Ca<sub>2</sub>Y<sub>2</sub>Te<sub>5</sub> (space group P-3m1)
functional: r2SCAN+rVV10
formation energy per atom: -1.75 eV atom⁻¹